formula	theory	remark	bond dissociation energy at 0 K [eV]
the gas-phase dissociation IrH2Cl2 → IrH2Cl + Cl	ωB97M-V//ωB97X-D3(BJ)	not checked against measurements	3.38
gas-phase dissociation MoCpH(CO)3 → MoH(CO)3 + Cp	PBE0-D3(BJ)//ωB97X-D3(BJ)	not checked against measurements	4.94